Formula & Case & Method & r_Al–O (bond formed during the reaction) [Å] & Mayer bond order for the aluminum–oxygen bond established in the course of the reaction \\
\hline
reactant complex of the gas-phase ligand exchange Ni(acac)2 + AlI3 → Ni(acac)I + Al(acac)I2 & triplet; acac: acetylacetonate & ωB97X-D3(BJ) & 3.46 & 0.00 \\